According to SevenNet-l3i5 (machine-learned potential), tetragonal PbAl₂TiO₆ (space group No. 123) (remark: without LO-TO splitting) has a highest-frequency Γ mode without LO–TO splitting of 969 1/cm.
In the lab, unstrained MgSiO3 (enstatite, Pbca) shows a band gap of 8.8 eV (300 K, normal-incidence specular reflectance). According to WC, LiNbO3-type MgSiO₃ ((0001) plane strained biaxially by -2.4%) has a theoretical minimum direct band gap of 5.515 eV.
At the PET-OMat-S (machine-learned potential) level, Al4Ta3C6 (space group R-3m) shows a VRH shear modulus G of 134.9 GPa, a VRH-averaged elastic modulus E of 334.4 GPa, a second-order elastic constant C11 of 397.0 GPa, a second-order elastic constant C12 of 146.9 GPa, a second-order elastic constant C13 of 108.3 GPa and a second-order elastic constant C33 of 401.6 GPa.
Measurements on TaN (P-62m) find a = 5.185, c = 2.908 Å (ε, hexagonal, powder, Debye-Scherrer X-ray diffraction) and a density of 14.3 g/cm³ (ε, hexagonal). At the PBEsol level, epsilon-TaN (space group No. 189) shows a unit-cell edge length a of 5.184 Å, a unit-cell parameter c of 2.898 Å, a density of 14.40 g/cc and an average nearest-neighbor distance of 2.078 Å.
According to PBEsol, hexagonal HfZr₅N₆ (space group No. 187) (+2.25% [0001]/[1-100] shear strain) has a DOS within ~0.4 eV of E_F of 0.260 states/eV per atom, a strain energy of 2.252 meV/atom and a τ_shear of 2.816 GPa.
According to WC, Nb2Mo2S3Se5 (space group P3m1) (remark: doubtful) has a DOS within ~0.4 eV of E_F of 0.374 states/eV per atom.
According to rev-vdW-DF2, monoclinic ordered GeS₀.₂₅Se₀.₇₅ (space group No. 4) ([010] axis strained uniaxially by +1.2%) has a unit-cell edge length a of 7.637 Å, a unit-cell parameter b of 4.422 Å, a unit-cell parameter c of 11.51 Å, a density of 5.066 g/cc, an average nearest-neighbor distance of 2.543 Å and a d_min(Ge–first shell) of 2.462 Å.
According to PBE, tetragonal CdSc₂S₄ (space group No. 82) (lattice parameters set to CdAl₂S₄ values) has an average nearest-neighbor distance of 2.428 Å and an average of the 4 shortest interatomic distances from the Sc site of 2.415 Å.